First-principles data

When the gas-phase dissociative electron attachment e⁻ + Ti(OEt)2 → Ti(OEt)⁻ + OEt is calculated with ωB97M-V//ωB97X-D3(BJ) (remark: not checked against measurements; a structure keeps a stray imaginary mode), the thermochemical threshold energy at 0 K is 4.06 eV.
We ran CCSD(T)//ωB97X-D3(BJ) on the gas-phase ion-pair dissociation e⁻ + SeOF₄ → SeF₄⁺ + O⁻ + e⁻ (remark: not checked against measurements) and found that its thermochemical threshold energy at 0 K is 13.06 eV.
We ran B2GP-PLYP-D3(BJ)//ωB97X-D3(BJ) on the gas-phase dissociative ionization e⁻ + Ru(PhEt)(cod) → Ru(cod)⁺ + PhEt + 2 e⁻ (PhEt: ethylbenzene, cod: 1,5-cyclooctadiene) (remark: not checked against measurements) and found that its thermochemical threshold energy at 0 K is 9.31 eV.
When the production of NH₂⁻ plus YBr₂ by dissociative attachment of a free electron to vapor-phase YBr₂(NH₂) is calculated with B2GP-PLYP-D3(BJ)//ωB97X-D3(BJ) (remark: not checked against measurements), the thermochemical threshold energy at 0 K is 3.60 eV.